{"compound": "ordered Ba0.5Sr0.5LaCo2O5", "space_group": "I4/mmm, tetragonal", "method": "HSE03", "remark": "doubtful: it includes the strain energy of another functional's geometry", "energy of mixing from BaLaCo2O5 and SrLaCo2O5 in the P4/mmm structure [meV/atom]": -13.28}